Calculated properties

r²SCAN run on PtNiSi2 in Cc (remark: doubtful: it includes the strain energy of another functional's geometry) finished: energy relative to the Pmc21 ordering = 1.432 meV per atom
PET-OMAD-S (machine-learned potential) run on PbSnS2 in P21/m, #11 (remark: doubtful: it includes the strain energy of another functional's geometry) finished: energy relative to the Pmc21 ordering = 8.577 meV per atom
rigid-ion Morse (force field) run on ordered Mg0.5Zn0.5O in P3m1, #156 finished: energy relative to the Pmc21 ordering = 1.282 meV per atom
PET-OMat-S+D3(BJ) (machine-learned potential) run on ordered HgS0.5Se0.5 in Pmn21, #31 finished: energy relative to the Pmc21 ordering = 1.247 meV per atom
SevenNet-0 (machine-learned potential) run on ordered CdS0.5Se0.5 in Pmn21, #31 finished: energy relative to the Pmc21 ordering = 2.660 meV per atom